Computed values

Task: estimate the r2SCAN meta-GGA result for VAsSiO in Pmma (remark: doubtful).
Answer: average volume per atom 14.2 Å³ per atom

Q: What does EAM (force field) give for Ta5W2 in C2/m?
A: The lowest ω_opt(Γ) (< 0 if imaginary) is 85.58 cm^-1.